When the neutral complex [TiO(H2P2O7)(H2O)3] in water (octahedral, singlet, ligand bound by 2 phosphoryl O, protonated at phosphoryl O ×2; ligand, in any protonation state: pyrophosphate) is calculated with B3LYP-D4/C-PCM with 12 explicit outer waters, the avg. d(Ti–O_phosphoryl) is 1.985 Å, the mean distance from titanium to its oxo oxygen atoms is 1.652 Å, the mean Ti–O(water) bond distance is 2.187 Å, the number of hydrogen bonds donated to outer-sphere water molecules is 6 and the total number of HBs accepted from the outer solvating waters is 8.